Simulation summary

ZrFe6Ga6 (Immm, #71); r2SCAN meta-GGA; formation energy: -0.27 eV atom⁻¹